Computed values

clean Mo(110) surface, surface Mo atom (bonded to 10 Mo, and to 3 C of the adsorbate; 0.1 Å above the adsorbate-free surface's top heavy atom) beside the adsorbed product of the step RuCp2 → Ru(C5H5)* + C5H5*, coverage 0.89 per nm²
functional: r2SCAN ΔSCF on r2SCAN+rVV10 geometries
remark: its lab check passed, but had no case like this; the product may have lower forms
Mo 3d5/2 BE (vs. EF, one-point calibration to experiment): 227.78 eV
ΔBE(Mo 3d5/2) vs. the substrate peak: -0.12 eV
Mo 3d5/2 core-level shift excluding final-state screening, relative to the same line of the substrate: -0.03 eV
core-hole screening contribution to the Mo 3d5/2 BE shift relative to the substrate signal: -0.09 eV